Simulation summary

## Sc6Mg2C (Fm-3m)
r2SCAN+rVV10 results
calculated density: 2.80 g/cc
E$_{hull}$ (compound itself excluded from the hull): 2 meV atom⁻¹
cohesive energy: 4.30 eV/atom
total DOS at the Fermi energy: 0.89 per eV per atom

## Lu$_2$MnS$_4$ thiospinel
r2SCAN meta-GGA results
calculated density: 5.47 g/cc
E$_{hull}$ (compound itself excluded from the hull): -5 meV atom⁻¹
cohesive energy: 5.37 eV/atom
expt.: density = 5.44 g/cm³ (spinel)

## Cu$_2$CdSiTeSe$_3$ (Cm)
r2SCAN meta-GGA results
calculated density: 5.53 g/cc
E$_{hull}$ (compound itself excluded from the hull): 21 meV atom⁻¹
cohesive energy: 3.32 eV/atom

## Hf$_7$TaC$_8$ (Fm$\bar{3}$m)
r2SCAN meta-GGA results
calculated density: 12.90 g/cc
E$_{hull}$ (compound itself excluded from the hull): -1 meV atom⁻¹
cohesive energy: 8.15 eV/atom
total DOS at the Fermi energy: 0.14 per eV per atom

## β-Zr (Im-3m)
r2SCAN meta-GGA results
calculated density: 6.61 g/cc
E$_{hull}$ (compound itself excluded from the hull): 131 meV atom⁻¹
cohesive energy: 5.56 eV/atom
total DOS at the Fermi energy: 1.69 per eV per atom
expt.: density = 6.44 g/cm³ (β, bcc, high-temperature phase); Zr (P63/mmc): cohesive energy = 6.31 eV per atom (heat of atomization)

## hcp Fe (P6$_3$/mmc)
r2SCAN meta-GGA results
calculated density: 7.62 g/cc
E$_{hull}$ (compound itself excluded from the hull): 168 meV atom⁻¹
cohesive energy: 4.50 eV/atom
total DOS at the Fermi energy: 1.04 per eV per atom
expt.: density = 8.28 g/cm³ (ϵ (hcp), 300 K, high-pressure phase, extrapolated to zero pressure); Fe (Im-3m): cohesive energy = 99.3 kcal/mol (298 K)

## BaPt$_3$In$_2$ (P6/mmm)
r2SCAN meta-GGA results
calculated density: 12.14 g/cc
E$_{hull}$ (compound itself excluded from the hull): 6 meV atom⁻¹
cohesive energy: 4.73 eV/atom
total DOS at the Fermi energy: 0.28 per eV per atom

## Ag$_4$Cd (I4/m)
r2SCAN+rVV10 results
calculated density: 10.36 g/cc
E$_{hull}$ (compound itself excluded from the hull): 1 meV atom⁻¹
cohesive energy: 2.85 eV/atom
total DOS at the Fermi energy: 0.26 per eV per atom